Calculated properties

- BaSb2Te4 (P2_1/c, no. 14): HSEsol (remark: the crystal is unstable) −ΔE_rxn for O2 uptake 5.07 eV per molecule
- molybdenum tetrasulfide (Pm, no. 6): r2SCAN+rVV10 (remark: the crystal is unstable) −ΔE_rxn for O2 uptake 3.74 eV per molecule
- CuGaS3Zn (I2_12_12_1, no. 24): DFT (r2SCAN) (remark: the crystal is unstable) −ΔE_rxn for O2 uptake 4.08 eV per molecule
- cubic perovskite SRO: DFT (r2SCAN) (remark: the crystal is unstable) −ΔE_rxn for O2 uptake 2.98 eV per molecule
- pyrite-type PtP2 (Pa-3): r2SCAN+rVV10 −ΔE_rxn for O2 uptake 5.16 eV per molecule, gravimetric O2 uptake in the first step 24.9 %
- sulvanite-type Cu3NbTe4: r2SCAN+rVV10 −ΔE_rxn for O2 uptake 6.44 eV per molecule, gravimetric O2 uptake in the first step 5.0 %